At the r2SCAN with HSE06's shift level, amorphous Ge27Sb22Se42Te9 (remark: a learned potential made the glass) shows a refractive index at 1550 nm of 3.924. At the r2SCAN with HSE06's shift level, amorphous As31Sb7Ge5Se57 (remark: a learned potential made the glass) shows a refractive index at 1550 nm of 2.876. At the r2SCAN with HSE06's shift level, amorphous Ge43As26Te31 (remark: a learned potential made the glass) shows a refractive index at 1550 nm of 4.710. According to r2SCAN with HSE06's shift, amorphous Ge20As8Se72 (remark: a learned potential made the glass) has a refractive index at 1550 nm of 2.508.